Simulation summary

m-ZrO2(-111), clean surface, reaction Zr(SCH3)* + CH3SH(g) → Zr(SCH3)2* + H* (on O) at a top Zr atom (originally bonded to 6 O), 1.33 nm² cell / r2SCAN+rVV10 (remark: not checked against measurements; a state may be metastable) / ligand-uptake reaction energy -1.35 eV